Calculated properties

Calculations on NaOsAlH₆ [#146] with r2SCAN yield a volume of 8 A^3/atom.